First-principles data

crystal & method & density of states within about 0.2 eV of the Fermi level [states/eV per atom] & mean Fermi velocity [10⁵ m/s] & energy relative to the bcc structure [meV/atom] \\
\hline
hcp elemental potassium & PBE & 0.757 & 7.877 & -7.29 \\